Simulation summary

crystal	case	theory	remark	isotropic hyperfine parameter a for ²⁷Al [MHz]	²⁷Al anisotropic hyperfine constant b (A∥ = a + 2b) [MHz]
wurtzite aluminum nitride	C dopant on a N site neighboring a C dopant on a N site, charge -1, spin 1/2, about Cs symmetry, nucleus: Al with 3 N at 1.90 to 1.91 Å and 1 C at 1.91 Å, 3.63 Å from the atom with the most spin, mean of 2 alike	DD-PBE0 on HSE06 geometries	the isotropic part lacks core polarization	-16.3	0.66
sapphire (aluminum oxide)	Ni interstitial defect, charge +1, spin 1/2, about Ci symmetry, nucleus: Al with 6 O at 1.83 to 1.99 Å, 3.7 Å from the atom with the most spin, mean of 2 alike	DFT-HSE06	the isotropic part lacks core polarization	-1.35	0.35